{"compound": "MgNiMnO4", "space_group": "C2/c", "method": "r²SCAN+U", "bulk modulus B_0 [GPa]": 144}
{"compound": "Be4BO4N", "space_group": "#36", "method": "DFT-r2SCAN", "bulk modulus B_0 [GPa]": 254}
{"compound": "MnRuSi", "space_group": "#189", "method": "DFT-r2SCAN", "bulk modulus B_0 [GPa]": 187}
{"compound": "phi-Mn3Al10", "method": "DFT-r2SCAN", "bulk modulus B_0 [GPa]": 102}
{"compound": "Ti4Fe3RuRh3Sn4", "space_group": "#215", "method": "DFT-r2SCAN", "bulk modulus B_0 [GPa]": 158}
{"compound": "NaSrCd2GeBi", "space_group": "#11", "method": "r²SCAN+rVV10", "bulk modulus B_0 [GPa]": 42}
{"compound": "CuSO4·3H2O", "space_group": "#9", "method": "DFT-r2SCAN", "bulk modulus B_0 [GPa]": 45}
{"compound": "alpha-PbF2", "method": "DFT-r2SCAN", "bulk modulus B_0 [GPa]": 52, "measured": "bulk modulus 66 GPa (PbCl2 type)"}
{"compound": "Mn2Pd6B", "space_group": "P4/mmm", "method": "DFT-r2SCAN", "bulk modulus B_0 [GPa]": 163}
{"compound": "HfFeSi2", "space_group": "#71", "method": "DFT-r2SCAN", "bulk modulus B_0 [GPa]": 151}
{"compound": "V2O5", "space_group": "C2/m", "method": "r²SCAN+U+rVV10", "bulk modulus B_0 [GPa]": 58, "measured": "V2O5 (Pmmn): bulk modulus 50 GPa"}
{"compound": "V3BO6", "space_group": "#62", "method": "r²SCAN+U", "bulk modulus B_0 [GPa]": 199}